First-principles data

lanthanum rhodium gallium silicide La₂Rh₃GaSi₄ in P4̄m2, neutral rhodium vacancy (V_Rh) (5-fold site), periodic cell with 30 atoms
functional: GGA-PBEsol
density of electronic states g(E) within roughly 0.4 eV on either side of the Fermi level: 0.504 states/eV per atom

MgZr2Ti in P4/mmm, neutral Zr-on-Ti antisite, 36-atom cell
functional: SOGGA
density of electronic states g(E) within roughly 0.4 eV on either side of the Fermi level: 0.956 states/eV per atom

tantalum vanadium nitride Ta₃V₂N₅ in P6̄m2, neutral nitrogen vacancy (Vac_N) (site 3 of 3), periodic cell with 40 atoms
functional: r2SCAN+SOC
density of electronic states g(E) within roughly 0.4 eV on either side of the Fermi level: 0.171 states/eV per atom

intermetallic Ca₂Ga₂Al₅ in P4/mmm, neutral gallium-on-aluminum antisite defect (Ga_Al) (10-fold site), periodic cell with 36 atoms
functional: SOGGA
density of electronic states g(E) within roughly 0.4 eV on either side of the Fermi level: 0.328 states/eV per atom

intermetallic VPd₃Au₁₂ in P4/mmm, palladium-site cobalt (Co_Pd) (site 2 of 2), site fraction 1/6
functional: GGA-PBEsol
density of electronic states g(E) within roughly 0.4 eV on either side of the Fermi level: 0.641 states/eV per atom
spin polarisation in the vicinity of the Fermi level: 5.95 %
total spin magnetic moment of the cell: 7.459 Bohr magnetons
maximum local spin moment: 2.365 Bohr magnetons

intermetallic Au₅GaSn₄ in P1, neutral tin-on-gold antisite defect (Sn_Au) (site 5 of 5), periodic cell with 30 atoms
functional: r2SCAN meta-GGA
density of electronic states g(E) within roughly 0.4 eV on either side of the Fermi level: 0.376 states/eV per atom

PdAgF6 in P-1
functional: r2SCAN meta-GGA
remark: doubtful: the average over energy may be far from the value at the Fermi level itself, and can even change the other way
density of electronic states g(E) within roughly 0.4 eV on either side of the Fermi level: 0.476 states/eV per atom

L12 Pt₃Ag, silver-site iron (Fe_Ag), site fraction 1/8
functional: GGA-PBEsol
density of electronic states g(E) within roughly 0.4 eV on either side of the Fermi level: 0.883 states/eV per atom
spin polarisation in the vicinity of the Fermi level: -5.97 %
total spin magnetic moment of the cell: 4.045 Bohr magnetons
maximum local spin moment: 3.267 Bohr magnetons

molybdenum cobalt nickel silicide MoCoNi₂Si₅ in I4̄m2, molybdenum-site titanium (Ti_Mo), site fraction 1/5
functional: AM05
density of electronic states g(E) within roughly 0.4 eV on either side of the Fermi level: 0.423 states/eV per atom

ZrNb5Ir2 in P-4m2
functional: GGA-PBEsol
density of electronic states g(E) within roughly 0.4 eV on either side of the Fermi level: 0.721 states/eV per atom

C40 VSi2 in P6422
functional: v2-sregTM
density of electronic states g(E) within roughly 0.4 eV on either side of the Fermi level: 0.457 states/eV per atom

intermetallic Li₂NiCu₉ in P3̄m1
functional: r2SCAN+rVV10
density of electronic states g(E) within roughly 0.4 eV on either side of the Fermi level: 0.347 states/eV per atom
formation energy referenced to the Pm3̄m phases of LiCu₃ and NiCu₃: -11.36 meV atom⁻¹

scandium indium sulfide Sc₆InS₄ in P2₁/m
functional: HSE06 hybrid DFT
density of electronic states g(E) within roughly 0.4 eV on either side of the Fermi level: 0.427 states/eV per atom

strontium platinum aluminum silicide SrPtAl₂Si in I4mm
functional: HSE06 hybrid DFT
density of electronic states g(E) within roughly 0.4 eV on either side of the Fermi level: 0.275 states/eV per atom

titanium gallium carbide Ti₈GaC₄ in C2/m
functional: r2SCAN+rVV10
density of electronic states g(E) within roughly 0.4 eV on either side of the Fermi level: 0.548 states/eV per atom

hafnium palladium telluride HfPd₂Te₆ in P3̄m1
functional: optB88-vdW
density of electronic states g(E) within roughly 0.4 eV on either side of the Fermi level: 0.472 states/eV per atom

Ti₃VC₂N₂ in Cm, neutral nitrogen vacancy (Vac_N) (next to 5 Ti and 1 V), periodic cell with 32 atoms
functional: TM
density of electronic states g(E) within roughly 0.4 eV on either side of the Fermi level: 0.412 states/eV per atom

lanthanum silver copper germanide La₂AgCu₄Ge₃ in P4̄m2, neutral germanium vacancy (V_Ge) (5-fold site), periodic cell with 30 atoms
functional: GGA-PBEsol
density of electronic states g(E) within roughly 0.4 eV on either side of the Fermi level: 0.439 states/eV per atom

Zn₃In₂Ge₃N₈ in Cmm2, neutral indium vacancy (V_In) (site 1 of 2), periodic cell with 32 atoms
functional: GGA-PBEsol
remark: doubtful: the cell, or its vacuum, may be too small for this result
density of electronic states g(E) within roughly 0.4 eV on either side of the Fermi level: 0.160 states/eV per atom

intermetallic Ti₅Al₁₁ in P4mm, aluminum-site lead (Pb_Al) (site 7 of 7), site fraction 1/22
functional: OFR2
density of electronic states g(E) within roughly 0.4 eV on either side of the Fermi level: 0.465 states/eV per atom

Ti4O5 in I4/m, C substituting for O (5-fold site), 1 in 20
functional: HSE06 hybrid DFT
density of electronic states g(E) within roughly 0.4 eV on either side of the Fermi level: 0.242 states/eV per atom

intermetallic RuCo₂NiAl₄ in C2, ruthenium-site manganese (Mn_Ru), site fraction 1/4
functional: r2SCAN meta-GGA
remark: doubtful: the cells may be in different spin or electronic states, so their differences needn't come from the stated change
density of electronic states g(E) within roughly 0.4 eV on either side of the Fermi level: 0.321 states/eV per atom
spin polarisation in the vicinity of the Fermi level: 24.62 %
total spin magnetic moment of the cell: 7.176 Bohr magnetons

intermetallic La₈PtPd₅ in I4̄
functional: v2-sregTM
density of electronic states g(E) within roughly 0.4 eV on either side of the Fermi level: 1.009 states/eV per atom

intermetallic Au₃In₄ in I4̄3d, gold-site mercury (Hg_Au), site fraction 1/12
functional: r2SCAN+SOC
density of electronic states g(E) within roughly 0.4 eV on either side of the Fermi level: 0.313 states/eV per atom

intermetallic Ca₂RhPt₃ in R3̄m, platinum-site iridium (Ir_Pt), site fraction 1/12
functional: DFT-LDA
density of electronic states g(E) within roughly 0.4 eV on either side of the Fermi level: 0.499 states/eV per atom

zirconium tantalum niobium nitride ZrTaNb₄N₆ in P3m1
functional: HSE06 hybrid DFT
density of electronic states g(E) within roughly 0.4 eV on either side of the Fermi level: 0.173 states/eV per atom

Nb4FeP in P4/mcc, neutral Nb-on-Fe antisite, 24-atom cell
functional: HSE06 hybrid DFT
density of electronic states g(E) within roughly 0.4 eV on either side of the Fermi level: 0.699 states/eV per atom

FeCo3B4 in Pm
functional: r2SCAN meta-GGA
density of electronic states g(E) within roughly 0.4 eV on either side of the Fermi level: 0.449 states/eV per atom
spin polarisation in the vicinity of the Fermi level: -24.10 %
maximum local spin moment: 1.719 Bohr magnetons

TiPo in P6₃/mmc, titanium-site hafnium (Hf_Ti), dopant: Hf, 25%
functional: v2-sregTM
density of electronic states g(E) within roughly 0.4 eV on either side of the Fermi level: 0.701 states/eV per atom

4H-Ag in P63/mmc, As substituting for Ag (site 2 of 2), 1 in 36
functional: GGA-PBEsol
density of electronic states g(E) within roughly 0.4 eV on either side of the Fermi level: 0.285 states/eV per atom

intermetallic TiTa₂Mo₅ in I4/mmm, neutral titanium-on-tantalum antisite defect (Ti_Ta), periodic cell with 32 atoms
functional: GGA-PBEsol
density of electronic states g(E) within roughly 0.4 eV on either side of the Fermi level: 0.846 states/eV per atom

intermetallic IrRh₂Ni₅ in I4/mmm, iridium-site ruthenium (Ru_Ir), site fraction 1/4
functional: GGA-PBEsol
density of electronic states g(E) within roughly 0.4 eV on either side of the Fermi level: 1.653 states/eV per atom
spin polarisation in the vicinity of the Fermi level: -17.27 %
total spin magnetic moment of the cell: 11.77 Bohr magnetons
maximum local spin moment: 0.741 Bohr magnetons